Simulation summary

According to r2SCAN, FeSeO in P21/c (+2.4% biaxial strain in the (100) plane, other dimensions held) has a strain energy of 16.24 meV/atom and a mean in-plane stress σ∥ (positive = tensile) of 8.684 GPa.
At the r2SCAN level, cubic barium disilicide (+1.5% biaxial strain in the (001) plane, other dimensions held) shows a strain energy of 4.387 meV/atom and a mean in-plane stress σ∥ (positive = tensile) of 1.863 GPa.
At the rev-vdW-DF2 level, LiH3O2 in C2/m (-0.75% biaxial strain in the (001) plane) shows a strain energy of 0.282 meV/atom and a mean in-plane stress σ∥ (positive = tensile) of -0.425 GPa.
At the Vashishta (force field) level, 33R-silicon carbide (+2.4% biaxial strain in the (10-10) plane) shows a strain energy of 15.69 meV/atom and a mean in-plane stress σ∥ (positive = tensile) of 9.651 GPa.
At the PBEsol level, PbGe2Si5 in Pmm2 (+2.4% uniaxial strain along [001], other dimensions held) shows a strain energy of 4.651 meV/atom and a uniaxial stress σ (positive in tension) of 2.830 GPa.
At the PET-MAD-S 1.6 (machine-learned potential) level, Pd2As in Cmc21 (-2.4% biaxial strain in the (001) plane) shows a strain energy of 6.739 meV/atom and a mean in-plane stress σ∥ (positive = tensile) of -2.972 GPa.
At the r2SCAN level, U2Co3Si in P63/mmc (+2.4% biaxial strain in the (0001) plane) (remark: doubtful) shows a strain energy of 14.68 meV/atom and a mean in-plane stress σ∥ (positive = tensile) of 6.813 GPa.
According to PBEsol, SrZrO3 in Pnma (+1% biaxial strain in the (100) plane) has a strain energy of 2.463 meV/atom and a mean in-plane stress σ∥ (positive = tensile) of 2.852 GPa.
At the PBEsol level, Sr4Zr3O10 in I4/mmm (+2% uniaxial strain along [110], other dimensions held) shows a strain energy of 4.078 meV/atom and a uniaxial stress σ (positive in tension) of 4.733 GPa.
According to HSE06, Pd4Ag5 in Immm (+3% biaxial strain in the (100) plane) (remark: doubtful) has a strain energy of 15.87 meV/atom.
At the MACE-MPA-0+D3(BJ) (machine-learned potential) level, 1T-HfSe2 in P-3m1 (+1.5% uniaxial strain along [0001]) shows a strain energy of 0.534 meV/atom and a uniaxial stress σ (positive in tension) of 0.432 GPa.
At the r2SCAN level, In2Cu2Hf2Se5S in Pm (-1.5% uniaxial strain along [100]) shows a strain energy of 0.510 meV/atom and a uniaxial stress σ (positive in tension) of -0.382 GPa.
According to r2SCAN, Ba2CdS3 in Pnma (+3.6% shear strain between [100] and [001]) has a strain energy of 2.912 meV/atom and a shear stress σs of 0.905 GPa.
At the MACE-MPA-0+D3(BJ) (machine-learned potential) level, α2-trititanium aluminide (+0.5% biaxial strain in the (11-20) plane) shows a strain energy of 0.485 meV/atom and a mean in-plane stress σ∥ (positive = tensile) of 0.984 GPa.
At the EAM (force field) level, Ag12CuAu in Cmmm (-0.5% uniaxial strain along [100]) shows a strain energy of 0.065 meV/atom and a uniaxial stress σ (positive in tension) of -0.251 GPa.
At the GFN1-xTB (tight binding) level, TaW7 in P4/mmm (+2% biaxial strain in the (100) plane) shows a strain energy of 22.91 meV/atom and a mean in-plane stress σ∥ (positive = tensile) of 10.20 GPa.